DFT results

* Al4Ge3O12 in C2/c, no. 15: HSE06 electron complexity factor (HSE06) 1, minimum eigenvalue of the electron effective mass tensor at the HSE06 level 0.39 m_0, HSE06 conduction-band effective mass in the heavy-mass direction 0.48 m_0, HSE06 minimum direct CB1–CB2 splitting near the CBM 1.44 eV, assured Fermi surface complexity factor for electrons from HSE06 1, assured DOS mass md* for electrons from HSE06 0.41 m_0
* rosiaite-type PbSb2O6: HSE06 electron complexity factor (HSE06) 1, minimum eigenvalue of the electron effective mass tensor at the HSE06 level 0.37 m_0, HSE06 conduction-band effective mass in the heavy-mass direction 0.54 m_0, HSE06 minimum direct CB1–CB2 splitting near the CBM 2.03 eV, assured Fermi surface complexity factor for electrons from HSE06 1, assured DOS mass md* for electrons from HSE06 0.41 m_0
* VGaO4 in I-4, no. 82: HSE06 electron complexity factor (HSE06) 0.9, minimum eigenvalue of the electron effective mass tensor at the HSE06 level 1.66 m_0, HSE06 conduction-band effective mass in the heavy-mass direction 2.21 m_0, HSE06 minimum direct CB1–CB2 splitting near the CBM 0.41 eV, assured Fermi surface complexity factor for electrons from HSE06 0.9, assured DOS mass md* for electrons from HSE06 1.89 m_0
* xenotime-type LuAsO4: HSE06 electron complexity factor (HSE06) 1, minimum eigenvalue of the electron effective mass tensor at the HSE06 level 0.39 m_0, HSE06 conduction-band effective mass in the heavy-mass direction 0.46 m_0, HSE06 minimum direct CB1–CB2 splitting near the CBM 2.19 eV, assured Fermi surface complexity factor for electrons from HSE06 1, assured DOS mass md* for electrons from HSE06 0.42 m_0
* Bi2Ge2O7 in C2/m: HSE06 electron complexity factor (HSE06) 1, minimum eigenvalue of the electron effective mass tensor at the HSE06 level 0.44 m_0, HSE06 conduction-band effective mass in the heavy-mass direction 0.93 m_0, HSE06 minimum direct CB1–CB2 splitting near the CBM 1.55 eV, assured Fermi surface complexity factor for electrons from HSE06 1, assured DOS mass md* for electrons from HSE06 0.58 m_0
* YAsO4 in Cmcm, no. 63: HSE06 electron complexity factor (HSE06) 1, minimum eigenvalue of the electron effective mass tensor at the HSE06 level 0.43 m_0, HSE06 conduction-band effective mass in the heavy-mass direction 0.53 m_0, HSE06 minimum direct CB1–CB2 splitting near the CBM 0.84 eV, assured Fermi surface complexity factor for electrons from HSE06 1, assured DOS mass md* for electrons from HSE06 0.47 m_0
* CdMg4O5 in R-3m, no. 166: HSE06 electron complexity factor (HSE06) 1, minimum eigenvalue of the electron effective mass tensor at the HSE06 level 0.44 m_0, HSE06 conduction-band effective mass in the heavy-mass direction 0.75 m_0, HSE06 minimum direct CB1–CB2 splitting near the CBM 2.51 eV, assured Fermi surface complexity factor for electrons from HSE06 1, assured DOS mass md* for electrons from HSE06 0.49 m_0
* SrSi4O9 in P-6c2, no. 188: HSE06 electron complexity factor (HSE06) 1, minimum eigenvalue of the electron effective mass tensor at the HSE06 level 0.49 m_0, HSE06 conduction-band effective mass in the heavy-mass direction 0.56 m_0, HSE06 minimum direct CB1–CB2 splitting near the CBM 1.25 eV, assured Fermi surface complexity factor for electrons from HSE06 1, assured DOS mass md* for electrons from HSE06 0.53 m_0
* benitoite-type BaSi4O9: HSE06 electron complexity factor (HSE06) 1, minimum eigenvalue of the electron effective mass tensor at the HSE06 level 0.44 m_0, HSE06 conduction-band effective mass in the heavy-mass direction 0.76 m_0, HSE06 minimum direct CB1–CB2 splitting near the CBM 1.04 eV, assured Fermi surface complexity factor for electrons from HSE06 1, assured DOS mass md* for electrons from HSE06 0.61 m_0
* Ga4Sc2O9 in P63/mcm, no. 193: HSE06 electron complexity factor (HSE06) 1, minimum eigenvalue of the electron effective mass tensor at the HSE06 level 0.35 m_0, HSE06 conduction-band effective mass in the heavy-mass direction 0.37 m_0, HSE06 minimum direct CB1–CB2 splitting near the CBM 1.14 eV, assured Fermi surface complexity factor for electrons from HSE06 1, assured DOS mass md* for electrons from HSE06 0.35 m_0
* tetragonal Ti3Bi4O12: HSE06 electron complexity factor (HSE06) 0.9, minimum eigenvalue of the electron effective mass tensor at the HSE06 level 0.44 m_0, HSE06 conduction-band effective mass in the heavy-mass direction 1.16 m_0, HSE06 minimum direct CB1–CB2 splitting near the CBM 0.20 eV, assured Fermi surface complexity factor for electrons from HSE06 0.9, assured DOS mass md* for electrons from HSE06 0.52 m_0